Computed values

Cs2Te (Pnma, No. 62) / r2SCAN and r2SCAN+rVV10 / static relative permittivity 9